Computed values

WMoS4 (space group Cmm2), S on Mo's site, in the growth that favours it most | r2SCAN+rVV10 with HSE06 band edges | formation energy with the Fermi level at midgap 3.09 eV
(101)-oriented chalcopyrite BeSiAs₂ surface, As-terminated, with Be beneath and, on the other side, Be-terminated, with As beneath | r²SCAN | mean E_surf 1.31 J/m² | mean tensile surface stress averaged over in-plane directions 2.4 N/m
(001)-oriented C₆H₁₂N₂O₆P₂Zn₂ surface (space group P2₁/c), Zn-terminated, with O beneath, from the bulk band edges | HSE | conduction band minimum below the vacuum level 1.11 eV
CdGaON (space group Pca2₁), O vacancy | r2SCAN with HSE06 band edges (remark: further charges may be stable) | (2+/0) thermodynamic transition level above the valence band edge 0.93 eV | (2+/0) thermodynamic transition level below the conduction band edge 0.73 eV
(001)-oriented PuOF surface (space group P4/nmm), F-terminated, with Pu beneath | r²SCAN | surface formation energy 0.89 J/m²
BaSe (space group Pm-3m), (111) surface, ending in half a plane of Se over Ba, from the bulk band edges | HSE | conduction band minimum below the vacuum level 2.65 eV; vs experimental value: BaSe (cubic, Fm-3m): electron affinity = 0.95 eV (298 K)
CaAl9ZrO15(BO3) (space group P63/m), (11-20) surface, ending in half a plane of Ca2Zr2B2 over O | r²SCAN | surface formation energy 2.05 J/m²
MgCd₄S₅ (space group R3m), Cd vacancy, Wyck. 3a, frac. coords. 0 0 0.8 | HSE (remark: further charges may be stable) | (4+/2+) thermodynamic transition level above the valence band edge 0.08 eV | (4+/2+) thermodynamic transition level below the conduction band edge 2.30 eV | (2+/0) thermodynamic transition level above the valence band edge 0.75 eV | (2+/0) thermodynamic transition level below the conduction band edge 1.64 eV | (0/2−) thermodynamic transition level above the valence band edge 1.16 eV | (0/2−) thermodynamic transition level below the conduction band edge 1.23 eV